DFT results

compound  space group  system  theory  result
AlBeIr2  Fm-3m  (210) facet  DFT-r2SCAN  γ_surf 2.83 J/m2
Bi2Sn5In2  C2/m  -  r2SCAN+rVV10  formation energy from the elements 0.14 eV/atom
FeMoSi  Pnma  -  DFT-r2SCAN  lowest formation energy of an AB + BA antisite defect pair 1.31 eV
Ba2Sn3S8  C2/m  (31-1) surface  DFT-r2SCAN  IP 5.91 eV
Al2ZrMg  P4/mmm  (111) facet  DFT-r2SCAN  γ_surf 1.50 J/m2
SnIn2CdAg2  R3m  -  r2SCAN+rVV10  average volume per atom 23.5 Å³/atom
Pb3La5  P6_3/mcm  -  r2SCAN+rVV10  magnetic moment per atom 0.36 Bohr magnetons per atom
Ca2MnO4 (dicalcium manganate)  I4_1/acd  -  r2SCAN+U  K0 156 GPa
AgCrS2O8  C2/m  -  r2SCAN+rVV10  modulus of rigidity (G) 32 GPa; Young's modulus of elasticity 83 GPa
ZnLa2Ge3  Imm2  -  DFT-r2SCAN  K0 74 GPa
Cu2RhTi  P4mm  -  r2SCAN+rVV10  modulus of rigidity (G) 48 GPa; Young's modulus of elasticity 131 GPa
Zr3GeAs5  Pm  -  DFT-r2SCAN  modulus of rigidity (G) 78 GPa; Young's modulus of elasticity 192 GPa